{"compound": "C6H11N3O6", "space_group": "P-1", "method": "r2SCAN", "non-SOC r2SCAN band gap [eV]": 3.22}
{"compound": "C4CoKO4", "space_group": "C2/c", "method": "r2SCAN", "non-SOC r2SCAN band gap [eV]": 4.07}
{"compound": "RhTeI", "space_group": "P21/m", "method": "r2SCAN", "non-SOC r2SCAN band gap [eV]": 0.69}
{"compound": "O3YZr", "space_group": "C2", "method": "r2SCAN", "non-SOC r2SCAN band gap [eV]": 0.69}
{"compound": "GeHfS4", "space_group": "Cmc21", "method": "r2SCAN", "non-SOC r2SCAN band gap [eV]": 1.08}
{"compound": "BrIMg", "space_group": "P21/m", "method": "r2SCAN", "non-SOC r2SCAN band gap [eV]": 4.33}
{"compound": "AuCl2Cs3", "space_group": "Immm", "method": "r2SCAN", "non-SOC r2SCAN band gap [eV]": 3.49}
{"compound": "C12H23Al2NO", "space_group": "P-1", "method": "r2SCAN", "non-SOC r2SCAN band gap [eV]": 4.20}
{"compound": "F6InPdRb", "space_group": "C2", "method": "r2SCAN", "non-SOC r2SCAN band gap [eV]": 1.62}
{"compound": "CaN8Na4U3", "space_group": "R-3m", "method": "r2SCAN", "non-SOC r2SCAN band gap [eV]": 1.33}
{"compound": "MgO3Te", "space_group": "Pnma", "method": "r2SCAN", "non-SOC r2SCAN band gap [eV]": 3.84}
{"compound": "cubic B7BrMg3O13 boracite", "method": "r2SCAN", "non-SOC r2SCAN band gap [eV]": 6.96}
{"compound": "N3WY", "space_group": "Pmc21", "method": "r2SCAN", "non-SOC r2SCAN band gap [eV]": 1.92}
{"compound": "C8H16N2O2", "space_group": "P21/c", "method": "r2SCAN", "non-SOC r2SCAN band gap [eV]": 4.52}
{"compound": "Br5InSn2", "space_group": "I4/mcm", "method": "r2SCAN", "non-SOC r2SCAN band gap [eV]": 2.37}
{"compound": "BaCl4Zn", "space_group": "Pbcn", "method": "r2SCAN", "non-SOC r2SCAN band gap [eV]": 5.44}
{"compound": "NaCaLaH6", "space_group": "P3", "method": "r2SCAN", "non-SOC r2SCAN band gap [eV]": 3.55}
{"compound": "CsCuH6Pt", "space_group": "P312", "method": "r2SCAN", "non-SOC r2SCAN band gap [eV]": 1.52}
{"compound": "O4SrW", "space_group": "P4/nbm", "method": "r2SCAN", "non-SOC r2SCAN band gap [eV]": 4.29}
{"compound": "C4H12N2O6V2", "space_group": "P21/c", "method": "r2SCAN", "non-SOC r2SCAN band gap [eV]": 3.67}
{"compound": "Rb3AlS3", "space_group": "C2/m", "method": "r2SCAN", "non-SOC r2SCAN band gap [eV]": 3.33}
{"compound": "ordered Cs0.125Rb0.375K0.5Br", "space_group": "R-3m", "method": "r2SCAN", "non-SOC r2SCAN band gap [eV]": 5.00}
{"compound": "In2MgTe4", "space_group": "I-4", "method": "r2SCAN", "non-SOC r2SCAN band gap [eV]": 1.73}
{"compound": "Ge2K2O6Zn", "space_group": "C2221", "method": "r2SCAN", "non-SOC r2SCAN band gap [eV]": 3.60}